Calculations on SiMe3Cl adsorbed on hydroxylated tetragonal SrTiO3(001), SrO-ended, with 3.3 OH that bridge two Sr and 3.3 lattice OH per nm² (coverage 0.83 per nm², intact) with r2SCAN+rVV10 (remark: the real surface's reconstruction is left out; the surface is metastable, as it has a lower form; at best metastable, as a reacted form is lower in r2SCAN+rVV10) yield a shortest interfacial Cl-Sr bond, adsorbate Cl to substrate Sr of 3.32 Å, a largest adsorption-induced change in Si-Cl bond length of 0.021 Å and a largest adsorption-induced change in Si-C bond length of -0.010 Å.